Simulation summary

CoB4O7 (space group Cmcm) by r2SCAN+U → root-mean-square displacement of Co along one axis at 0 K 0.040 angstrom, root-mean-square displacement of B along one axis at 0 K 0.048 angstrom, root-mean-square displacement of O along one axis at 0 K 0.047 angstrom